Computed values

When an O atom (bonded to 2 Ga and 1 Zn; 3.49 Å from the defect) at interstitial H (charge +1; as a hydroxyl; nearest metals In at 2.3 Å, Zn at 2.4 Å, Zn at 2.4 Å, Ga at 2.7 Å and In at 2.8 Å) in melt-quenched amorphous InGaZnO₄ (quench rate 3 K/ps) is calculated with LAK on r²SCAN geometries (remark: such values missed their lab check; a learned potential made the glass; includes a lasting rearrangement of the glass), the quadrupole coupling C_Q of ¹⁷O is 4.32 MHz.